Computed values

crystal & symmetry & case & theory & remark & E$_{surf}$ [J m-2] & measured \\
\hline
NbPtCu(11$\bar{2}$0) surface & P$\bar{6}$m2 & 8.6 Å film & DFT (r2SCAN) & - & 2.4 & - \\
In$_5$Sn(10$\bar{1}$0) surface & R32 & 4.9 Å film & DFT (PBEsol) & - & 0.5 & - \\
AlB2-type ZrB2 & P6/mmm & (10-11) surface, 12.9 Å film & MS-B86bl & doubtful: it includes the strain energy of another functional's geometry & 2.9 & - \\
Sr$_2$Cu(110) surface & I4/mmm & 8.0 Å film & r²SCAN+D3(BJ) & - & 0.6 & - \\
YCo$_4$Sn$_2$Ge$_4$(100) surface & I$\bar{4}$2m & 9.8 Å film & DFT (r2SCAN) & - & 1.5 & - \\
trirutile-type lithium hexafluorogermanate(101) surface & - & 8.1 Å film & PET-MAD-S 1.6 (machine-learned potential) & - & 0.4 & - \\
WSi$_2$C$_3$(010) surface & Imm2 & 14.3 Å film & DFT (PBEsol) & - & 1.5 & - \\
YInV$_2$O$_8$(100) surface & I$\bar{4}$m2 & 3.5 Å film & hybrid DFT (HSE06) & - & 0.6 & - \\
NiCuAl$_3$(11$\bar{2}$0) surface & R3m & 8.3 Å film & EAM (force field) & - & 1.3 & - \\
Ca$_6$GaAl(100) surface & I4/mmm & 7.9 Å film & DFT (PBEsol) & - & 0.6 & - \\
WCuAl & P3112 & (0001) surface, 8.5 Å film & DFT (PBEsol) & - & 1.8 & - \\
Au$_4$Cu(100) surface & I4/m & 12.8 Å film & PET-OMat-S (machine-learned potential) & - & 1.0 & Cu0.2Au0.8 (alloy): mean surface energy = 1.14 J/m² (1123 K) \\
MnBiO$_4$(110) surface & I4$_1$/amd & 5.1 Å film & r²SCAN+rVV10 & - & 0.6 & - \\
ZrSnO$_4$(100) surface & I$\bar{4}$m2 & 9.9 Å film & DFT (r2SCAN) & - & 1.2 & - \\
TaVSi(001) surface & Pnma & 7.8 Å film & r²SCAN+SOC & doubtful: it includes the strain energy of another functional's geometry & 3.0 & - \\
CrAl$_2$(001) surface & I4$_1$/amd & 17.3 Å film & DFT (PBEsol) & - & 1.8 & - \\
Zr$_8$CN$_2$(010) surface & C2/m & 11.5 Å film & hybrid DFT (HSE06) & doubtful: it includes the strain energy of another functional's geometry & 2.0 & - \\
AgAsO$_3$(110) surface & C2/m & 8.2 Å film & DFT (r2SCAN) & doubtful: it includes the strain energy of another functional's geometry & 0.7 & - \\
WPd8 & I4/mmm & (110) surface, 17.4 Å film & DFT (r2SCAN) & - & 1.6 & - \\
In$_2$AsSb(100) surface & C2/m & 13.5 Å film & DFT (LDA) & doubtful: it includes the strain energy of another functional's geometry & 0.7 & - \\
CaZrV$_2$O$_8$(100) surface & I$\bar{4}$m2 & 7.0 Å film & SG4 & doubtful: it includes the strain energy of another functional's geometry & 0.4 & - \\
PtPd$_8$Zn$_2$(100) surface & C2/m & 13.4 Å film & SevenNet-0 (machine-learned potential) & - & 1.5 & - \\
PtCu$_2$(10$\bar{1}$0) surface & P$\bar{3}$m1 & 9.2 Å film & TM & doubtful: it includes the strain energy of another functional's geometry & 2.3 & - \\
NiAs-type cobalt monosulfide(10$\bar{1}$0) surface & P6$_3$/mmc & 8.6 Å film & r²SCAN+rVV10 & - & 1.0 & - \\
Sr$_2$Pd$_2$Ga(100) surface & C2/c & 9.8 Å film & DFT (r2SCAN) & - & 0.7 & - \\
HfTiPd$_4$Al$_2$(11$\bar{2}$0) surface & P$\bar{6}$m2 & 4.2 Å film & hybrid DFT (HSE06) & doubtful: it includes the strain energy of another functional's geometry & 1.8 & - \\
CaLaAgTe3 & P21/m & (010) surface, 4.3 Å film & DFT (r2SCAN) & - & 0.5 & - \\
Al$_2$GeTe(110) surface & I$\bar{4}$2d & 10.5 Å film & PBEsol+D3 & doubtful: it includes the strain energy of another functional's geometry & 0.8 & - \\
Ba$_2$Au$_6$AgZn(010) surface & C2/m & 13.8 Å film & DFT (PBEsol) & - & 0.7 & - \\
Ta$_8$Ag(110) surface & I4/mmm & 13.6 Å film & PET-OMAD-S (machine-learned potential) & - & 2.8 & - \\
CaZnAs & C2/m & (010) surface, 10.5 Å film & r²SCAN+rVV10 & - & 0.8 & - \\
CaAs(10$\bar{1}$0) surface & P$\bar{6}$2m & 4.5 Å film & DFT (LDA) & doubtful: it includes the strain energy of another functional's geometry & 1.0 & - \\